DFT results

The reaction SbH3(g) → SbH2* + H* (dissociative adsorption; SbH2 goes to the In atom and H to the P atom) at two bonded surface atoms (bare In and bare P) on clean InP(110) surface (simulation box cross-sectional area: 1.47 nm2) was studied in r2SCAN+rVV10, where its TS bond length of the new Sb-In bond equals 2.90 Å, its TS bond length of the new H-P bond equals 1.77 Å, its TS bond length of the scissile Sb-H bond equals 1.96 Å and its lower bound on the imaginary barrier frequency ω‡ equals 757 1/cm.